[MACE-MPA-0+D3(BJ) (machine-learned potential)] Ga2BiSbTe6, free-standing 2D crystal (remark: doubtful: the cell and its end members may not have kept one structure): ΔE_mix vs. isostructural 2D Bi3SbTe6 and 2D Ga3SbTe6 = 36.23 meV/atom
[PW91] GaBi2SbTe6, free-standing 2D crystal (remark: doubtful: it includes the strain energy of another functional's geometry): ΔE_mix vs. isostructural 2D Bi3SbTe6 and 2D Ga3SbTe6 = 36.33 meV/atom